Calculated properties

Calculations on N2H4* → 2 NH2* on O-precovered Ru(10-15) (8.9 O/nm²) (slab cell with a surface area of 1.35 nm²) with harmonic transition-state theory on r2SCAN+rVV10//rev-vdW-DF2 (remark: the same calculation in rev-vdW-DF2 missed its lab check on clean surfaces' barriers; the layer rearranges into a higher form than its reference, and a lower one may exist; the search may have missed a lower arrangement of the layer; any barrier to entering the layer is left out) yield a log10 of the reactive sticking probability at 300 °C, assuming no blocking by the layer of 0.0. Calculations on interstitial O in TaB2 (P6/mmm) (most stable site, O next to 2 B, O taken from O2 gas) with PBEsol on rescaled r2SCAN geometries (remark: not checked against measurements; the real crystal is probably full of vacancies, unlike this ideal one) yield a dissolution energy neglecting zero-point vibrations of 1.67 eV and a dissolution energy with r2SCAN zero-point correction of 1.75 eV. With HSE06 at r2SCAN's lattice, we obtain for the aluminum–oxygen complex (Al_Ga–O_i) in InGaZnO4 (P2/m, No. 10) (Ga and Zn ordered in rows, charge -2, C1 symmetry, local vibrational mode: the 3rd highest of 3 found about its light atoms) (remark: its lab check passed, but had no case like this; the structure may be metastable in r2SCAN; may lie within the host's longitudinal optical band) a harmonic frequency ω of 707 cm⁻¹. With r2SCAN+rVV10, we obtain for the band of the bend of OH bonded to two Hf (mixed with the bend of OH bonded to three Hf; the 4th highest in wavenumber of 4 such; one mode per cell) at the reacting site after the step O-H* + HfCl4 → O-HfCl3* + HCl on hydroxylated (001) face of monoclinic-phase HfO2 with bridge-bonded OH at an areal density of 7.6 nm⁻² (1.1 nm² per periodic cell) (remark: such values missed their lab check in r2SCAN+rVV10; the product may have lower forms; less sure, as it couples to atoms that were held) a harmonic frequency ω of 616 cm⁻¹. With r2SCAN+rVV10, we obtain for the removal of one surface atom as CCl2(g) on initially bare diamond(100), with symmetric dimers (2×1), after adsorbing 7.9 HCl per nm² (1.01 nm² slab cell) (remark: not checked against measurements; an upper bound; r2SCAN+rVV10's magnetism here may be an artefact) an energy of removal at the most favourable site found, using surface ligands where any are needed of 9.66 eV. Calculations on the etch step Cl2(g) → Cl (on the site's neighbour Si) + Cl (on the site's own Si), with the surface's Si-Si parted (the first reaction of Cl2 near the Si-Si back bond of (*Si)(*SiH)2SiH) on H-Si(110) surface with each top Si atom singly terminated (A_cell = 1.25 nm²) with HSE06-D3(BJ)//r2SCAN+rVV10 with a CCSD(T) cluster correction (remark: not checked against measurements) yield an adsorption energy E_ads before reaction (negative = exothermic) of -0.15 eV and a product energy minus the sum of the isolated reactant energies of -2.60 eV. Calculations on the phosphorus–hydrogen complex (P_Si–H_i) in alpha-quartz SiO2 (P3_221, No. 154) (net spin moment: 1 μB for charge -1, 0 μB for charge -2, metastable defect configuration for charge -2) with DFT (r2SCAN) (remark: one charge is never the lowest (negative U); the pair isn't bound at some charges; from an extrapolated curve; such values missed their lab check) yield a relaxation energy in charge state -2, from the equilibrium geometry of charge state -1 of 1.93 eV. With hybrid DFT (HSE06), we obtain for a Si dangling bond (backed by three N) with Sb in place of the Si near the interface of Si3N4 on the polar faces of GaN (5.1 Å into the amorphous Si3N4 from interface 2, the N face, (000-1), of GaN against Si3N4) (remark: one site in one model) a net spin polarization N↑ − N↓ in charge state +1 of 1 μB, a d(Sb–N), shortest bond of the Sb atom, q = +1 of 1.987 Å, an IAO atomic charge of Sb for the defect in charge state +1 of 1.25 e and a largest atomic Hirshfeld spin population, on N, charge state +1 of 0.59 μB. With LAK on r2SCAN geometries, we obtain for an In atom (bonded to 6 O; 3.80 Å from the defect) at an O vacancy with one H 5.5 Å away (charge +1; as H on metal; the missing O was bonded to 1 In and 2 Ga; the metals nearest to the vacant site are Ga at 1.8 Å, Ga at 2.1 Å, In at 2.3 Å, Ga at 2.8 Å and Ga at 3.3 Å) in a-In–Ga–Zn–O with cation ratio In:Ga:Zn = 2:3:1 (remark: such values missed their lab check, which had only other elements; a learned potential made the glass) a QCC C_Q for In-115 of 92 MHz. With DFT (r2SCAN), we obtain for B diffusion along the Σ3 (110) twist grain boundary in bcc W (remark: this method missed its lab check) a boron interstitial migration energy in the [1-12] direction of 2.04 eV and a boron interstitial migration energy in the [1-1-1] direction of 2.57 eV. Calculations on H2O2(ads) → OOH(ads) + H(ads) on MeCp-covered Rh(111) (1.9 MeCp/nm²) (slab cell with a surface area of 1.57 nm²) with r2SCAN+rVV10//rev-vdW-DF2 (remark: not checked against measurements; an adsorbed state may be short-lived; the slab's lower magnetic state isn't used) yield a reaction energy with each species adsorbed separately of -0.43 eV. With rev-vdW-DF2, we obtain for the band of the O-H stretch of hydrogen-bonded OH bonded to Al and Hf (one mode per cell) at the reacting site after the step O-H* + HfCl4 → O-HfCl3* + HCl on AlN(10-10) slab with a single H adsorbed on every top-layer N and a single OH on every top-layer Al (0.9 nm² per periodic cell) (remark: the product may have lower forms) a mean bond length ⟨r⟩ of the stretching bonds of 0.993 Å.